Computed values

r2SCAN shifted to the HSE06 gap run on P2O5 [P41212] finished: static refractive index n(0) = 1.67, optical dielectric constant = 2.80, refractive index at a wavelength of 589 nm = 1.69, optical anisotropy Δn in the long-wavelength limit = 0.003, birefringence at a wavelength of 589 nm = 0.002, Vd = 92; vs experiment: P2O5 (amorphous): refractive index = 1.493 (at 546.1 nm); P2O5 (tetragonal): size of the birefringence = 0.025
r2SCAN shifted to the HSE06 gap with spin–orbit coupling run on Pb1 Ra3 Se4 [Cmmm] finished: static refractive index n(0) = 2.50, optical dielectric constant = 6.26, refractive index at a wavelength of 589 nm = 2.82, optical anisotropy Δn in the long-wavelength limit = 0.047, birefringence at a wavelength of 589 nm = 0.114, absorption threshold for vertical transitions at α = 1 μm⁻¹ = 2.41 eV
r2SCAN shifted to the HSE06 gap run on ordered NaNbSe0.5S1.5 [P3m1] finished: static refractive index n(0) = 3.28, optical dielectric constant = 10.8, refractive index at a wavelength of 589 nm = 4.35, optical anisotropy Δn in the long-wavelength limit = 0.855, birefringence at a wavelength of 589 nm = 1.690, absorption threshold for vertical transitions at α = 1 μm⁻¹ = 1.62 eV
r2SCAN shifted to the HSE06 gap run on F6 Sc1 Tl1 Zn1 [Imma] finished: static refractive index n(0) = 1.55, optical dielectric constant = 2.39, refractive index at a wavelength of 589 nm = 1.56, optical anisotropy Δn in the long-wavelength limit = 0.006, birefringence at a wavelength of 589 nm = 0.005, Vd = 53
r2SCAN shifted to the HSE06 gap run on Am1 O8 Rb1 W2 [C2/c] finished: static refractive index n(0) = 2.00, optical dielectric constant = 3.99, refractive index at a wavelength of 589 nm = 2.03, optical anisotropy Δn in the long-wavelength limit = 0.060, birefringence at a wavelength of 589 nm = 0.066, Vd = 39
r2SCAN+rVV10 shifted to the HSE06 gap run on Br5 Pb1 Rb1 Tl2 [Immm] finished: static refractive index n(0) = 2.05, optical dielectric constant = 4.21, refractive index at a wavelength of 589 nm = 2.18, optical anisotropy Δn in the long-wavelength limit = 0.104, birefringence at a wavelength of 589 nm = 0.121, Vd = 10
r2SCAN+U shifted to the HSE06 gap run on Br2 F5 K3 Mn2 [I4/mmm] finished: static refractive index n(0) = 1.60, optical dielectric constant = 2.55, refractive index at a wavelength of 589 nm = 1.62, optical anisotropy Δn in the long-wavelength limit = 0.044, birefringence at a wavelength of 589 nm = 0.049, Vd = 50
r2SCAN shifted to the HSE06 gap with spin–orbit coupling run on matlockite-type CaIF [P4/nmm] finished: static refractive index n(0) = 1.91, optical dielectric constant = 3.63, refractive index at a wavelength of 589 nm = 1.95, optical anisotropy Δn in the long-wavelength limit = 0.092, birefringence at a wavelength of 589 nm = 0.105, Vd = 28
r2SCAN+rVV10 shifted to the HSE06 gap run on Np3 Rb4 S8 Sc1 [R-3m] finished: static refractive index n(0) = 2.45, optical dielectric constant = 5.99, refractive index at a wavelength of 589 nm = 2.83, optical anisotropy Δn in the long-wavelength limit = 0.452, birefringence at a wavelength of 589 nm = 0.852, absorption threshold for vertical transitions at α = 1 μm⁻¹ = 1.30 eV
r2SCAN+rVV10 shifted to the HSE06 gap run on C8H10N4 [P21/c] finished: static refractive index n(0) = 1.88, optical dielectric constant = 3.52, refractive index at a wavelength of 589 nm = 1.94, optical anisotropy Δn in the long-wavelength limit = 0.329, birefringence at a wavelength of 589 nm = 0.387, Vd = 18
r2SCAN shifted to the HSE06 gap run on Ca2 Hf7 O16 [R-3] finished: static refractive index n(0) = 2.01, optical dielectric constant = 4.02, refractive index at a wavelength of 589 nm = 2.04, optical anisotropy Δn in the long-wavelength limit = 0.026, birefringence at a wavelength of 589 nm = 0.028, Vd = 48
r2SCAN+U shifted to the HSE06 gap run on Co3 Cu1 F12 Rb2 [P-1] finished: static refractive index n(0) = 1.69, optical dielectric constant = 2.87, optical anisotropy Δn in the long-wavelength limit = 0.246, birefringence at a wavelength of 589 nm = 0.988, absorption threshold for vertical transitions at α = 1 μm⁻¹ = 1.55 eV, theoretical absorption onset energy minus bandgap = 0.01 eV
r2SCAN+rVV10 shifted to the HSE06 gap run on C4H8GeO8 [P21/c] finished: static refractive index n(0) = 1.61, optical dielectric constant = 2.58, refractive index at a wavelength of 589 nm = 1.62, optical anisotropy Δn in the long-wavelength limit = 0.078, birefringence at a wavelength of 589 nm = 0.081, Vd = 67
r2SCAN shifted to the HSE06 gap run on Cu1 O7 P2 Pd1 [C2/c] finished: static refractive index n(0) = 1.82, optical dielectric constant = 3.31, refractive index at a wavelength of 589 nm = 1.87, optical anisotropy Δn in the long-wavelength limit = 0.091, birefringence at a wavelength of 589 nm = 0.107, Vd = 21
r2SCAN shifted to the HSE06 gap run on Cl1 O3 Pm1 Se1 [Pnma] finished: static refractive index n(0) = 1.78, optical dielectric constant = 3.16, refractive index at a wavelength of 589 nm = 1.81, optical anisotropy Δn in the long-wavelength limit = 0.096, birefringence at a wavelength of 589 nm = 0.104, Vd = 40
r2SCAN+rVV10 shifted to the HSE06 gap run on Ba1 Ca1 Cd1 P2 [Cmc21] finished: static refractive index n(0) = 2.92, optical dielectric constant = 8.55, refractive index at a wavelength of 589 nm = 3.51, optical anisotropy Δn in the long-wavelength limit = 0.117, birefringence at a wavelength of 589 nm = 0.397, absorption threshold for vertical transitions at α = 1 μm⁻¹ = 1.78 eV
r2SCAN shifted to the HSE06 gap with spin–orbit coupling run on Rb2NaI3 [Immm] finished: static refractive index n(0) = 1.74, optical dielectric constant = 3.04, refractive index at a wavelength of 589 nm = 1.79, optical anisotropy Δn in the long-wavelength limit = 0.006, birefringence at a wavelength of 589 nm = 0.007, Vd = 25
r2SCAN shifted to the HSE06 gap run on Al1 Cr2 Na1 O8 [C2/m] finished: static refractive index n(0) = 2.05, optical dielectric constant = 4.22, refractive index at a wavelength of 589 nm = 2.15, optical anisotropy Δn in the long-wavelength limit = 0.063, birefringence at a wavelength of 589 nm = 0.070, Vd = 15
r2SCAN+U shifted to the HSE06 gap run on W2O2(PO4)(P2O7) [P21/c] finished: static refractive index n(0) = 1.78, optical dielectric constant = 3.18, refractive index at a wavelength of 589 nm = 1.83, optical anisotropy Δn in the long-wavelength limit = 0.100, birefringence at a wavelength of 589 nm = 0.085, absorption threshold for vertical transitions at α = 1 μm⁻¹ = 1.18 eV
r2SCAN+rVV10 shifted to the HSE06 gap run on Cs2 Hg2 Pb1 Te4 [C2/m] finished: static refractive index n(0) = 2.90, optical dielectric constant = 8.41, refractive index at a wavelength of 589 nm = 3.54, optical anisotropy Δn in the long-wavelength limit = 0.276, birefringence at a wavelength of 589 nm = 0.566, absorption threshold for vertical transitions at α = 1 μm⁻¹ = 1.48 eV
r2SCAN shifted to the HSE06 gap run on Co2 N4 Sr5 [P4/ncc] finished: static refractive index n(0) = 2.55, optical dielectric constant = 6.48, refractive index at a wavelength of 589 nm = 2.47, optical anisotropy Δn in the long-wavelength limit = 0.045, birefringence at a wavelength of 589 nm = 0.363, absorption threshold for vertical transitions at α = 1 μm⁻¹ = 1.46 eV
r2SCAN+rVV10 shifted to the HSE06 gap run on C6H7ClINO4 [P-1] finished: static refractive index n(0) = 1.78, optical dielectric constant = 3.18, refractive index at a wavelength of 589 nm = 1.82, optical anisotropy Δn in the long-wavelength limit = 0.317, birefringence at a wavelength of 589 nm = 0.355, Vd = 27
r2SCAN+rVV10 shifted to the HSE06 gap run on Cl6 Cs1 Li1 Ru1 [P312] finished: static refractive index n(0) = 1.88, optical dielectric constant = 3.55, refractive index at a wavelength of 589 nm = 1.58, optical anisotropy Δn in the long-wavelength limit = 0.066, birefringence at a wavelength of 589 nm = 0.482, absorption threshold for vertical transitions at α = 1 μm⁻¹ = 1.82 eV
r2SCAN+rVV10 shifted to the HSE06 gap run on Cl1 I1 Se1 [P1] finished: static refractive index n(0) = 2.41, optical dielectric constant = 5.83, refractive index at a wavelength of 589 nm = 2.74, optical anisotropy Δn in the long-wavelength limit = 0.559, birefringence at a wavelength of 589 nm = 0.861, absorption threshold for vertical transitions at α = 1 μm⁻¹ = 1.87 eV
r2SCAN shifted to the HSE06 gap run on RbAlF4 (rubidium tetrafluoroaluminate) [P4/mmm] finished: static refractive index n(0) = 1.41, optical dielectric constant = 1.98, refractive index at a wavelength of 589 nm = 1.41, optical anisotropy Δn in the long-wavelength limit = 0.008, birefringence at a wavelength of 589 nm = 0.008, Vd = 130
r2SCAN shifted to the HSE06 gap run on Zn2SeS [P-4m2] finished: static refractive index n(0) = 2.37, optical dielectric constant = 5.64, refractive index at a wavelength of 589 nm = 2.50, optical anisotropy Δn in the long-wavelength limit = 0.003, birefringence at a wavelength of 589 nm = 0.002, Vd = 13
r2SCAN+rVV10 shifted to the HSE06 gap run on Ag1 Pu2 Rb3 S6 [C2/m] finished: static refractive index n(0) = 2.48, optical dielectric constant = 6.17, refractive index at a wavelength of 589 nm = 2.28, optical anisotropy Δn in the long-wavelength limit = 0.467, birefringence at a wavelength of 589 nm = 0.393, absorption threshold for vertical transitions at α = 1 μm⁻¹ = 1.44 eV
r2SCAN+rVV10 shifted to the HSE06 gap run on As1 F6 Li1 Sn1 [P3] finished: static refractive index n(0) = 1.63, optical dielectric constant = 2.66, refractive index at a wavelength of 589 nm = 1.66, optical anisotropy Δn in the long-wavelength limit = 0.062, birefringence at a wavelength of 589 nm = 0.071, Vd = 34
r2SCAN+U+rVV10 shifted to the HSE06 gap run on Cl14 Cs6 Mn3 [P3] finished: static refractive index n(0) = 1.71, optical dielectric constant = 2.91, refractive index at a wavelength of 589 nm = 1.73, optical anisotropy Δn in the long-wavelength limit = 0.023, birefringence at a wavelength of 589 nm = 0.014, absorption threshold for vertical transitions at α = 1 μm⁻¹ = 1.26 eV
r2SCAN+rVV10 shifted to the HSE06 gap run on K2ICl [R-3m] finished: static refractive index n(0) = 1.66, optical dielectric constant = 2.75, refractive index at a wavelength of 589 nm = 1.69, optical anisotropy Δn in the long-wavelength limit = 0.007, birefringence at a wavelength of 589 nm = 0.008, Vd = 33
r2SCAN shifted to the HSE06 gap run on NaPF6·H2O [Pnna] finished: static refractive index n(0) = 1.35, optical dielectric constant = 1.81, refractive index at a wavelength of 589 nm = 1.35, optical anisotropy Δn in the long-wavelength limit = 0.018, birefringence at a wavelength of 589 nm = 0.018, Vd = 130
r2SCAN shifted to the HSE06 gap with spin–orbit coupling run on Ca1 Cl6 Rb1 Sb1 [P312] finished: static refractive index n(0) = 1.81, optical dielectric constant = 3.26, refractive index at a wavelength of 589 nm = 1.87, optical anisotropy Δn in the long-wavelength limit = 0.022, birefringence at a wavelength of 589 nm = 0.027, Vd = 18